DFT results

SCC-DFTB (tight binding) gives hexagonal diamond Si (P63/mmc) (-0.5% uniaxial strain along [1-100]) a lowest optical-branch frequency at the BZ center (negative for an imaginary mode) of 125.2 cm⁻¹.

In experiments on unstrained ZrO2 (baddeleyite, P21/c), the size of the birefringence is 0.07 (greatest minus least index). In experiments on unstrained ZrO2 (phase not stated), the electronic permittivity is 4.8 (from refractive index squared) and the refractive index is 2.05 (at 525 nm, approximate, for 500-550 nm). DFT-PBEsol predicts that rutile-type ZrO2 (P42/mnm) (-2.25% biaxial strain in the (001) plane) has a lowest optical-branch frequency at the BZ center (negative for an imaginary mode) of 55.97 cm⁻¹, an average ε∞ of 5.196, a direction-averaged n(0) of 2.279 and a refractive index difference ne − no of 0.134.

MACE-MPA-0+D3(BJ) (machine-learned potential) gives In2GaScSb4 (P3m1) a lowest optical-branch frequency at the BZ center (negative for an imaginary mode) of 15.54 cm⁻¹.

DFT-r2SCAN predicts that Rh3Si2 (P-3m1) ((0001) in-plane biaxial strain of +2%, no out-of-plane cell relaxation) has a lowest optical-branch frequency at the BZ center (negative for an imaginary mode) of 161.0 cm⁻¹.

MACE-MPA-0 (machine-learned potential) predicts that Sn2GeSiO8 (Cmmm) has a lowest optical-branch frequency at the BZ center (negative for an imaginary mode) of 127.4 cm⁻¹.

PET-MAD-S 1.6 (machine-learned potential) predicts that ZrNbN2 (I41/amd) has a lowest optical-branch frequency at the BZ center (negative for an imaginary mode) of -146.8 cm⁻¹.

PET-OMat-S (machine-learned potential) gives Mo3W5N8 (C2/m) a lowest optical-branch frequency at the BZ center (negative for an imaginary mode) of -77.33 cm⁻¹.

GFN1-xTB (tight binding) gives Ge3C (P-6m2) a lowest optical-branch frequency at the BZ center (negative for an imaginary mode) of 43.36 cm⁻¹.

DFT-PBEsol gives La5Pb3Cl (P63/mcm) a lowest optical-branch frequency at the BZ center (negative for an imaginary mode) of 33.41 cm⁻¹.

PET-OMat-S (machine-learned potential) gives TiCoMoAl (F-43m) a lowest optical-branch frequency at the BZ center (negative for an imaginary mode) of 108.0 cm⁻¹.

PET-OMAD-S (machine-learned potential) predicts that Pd3Au (Pm-3m) (lattice fixed to that of Ag3Au) has a lowest optical-branch frequency at the BZ center (negative for an imaginary mode) of 101.8 cm⁻¹.

PET-OMAD-S (machine-learned potential) predicts that PbCdSeTe (P3m1) has a lowest optical-branch frequency at the BZ center (negative for an imaginary mode) of 11.44 cm⁻¹.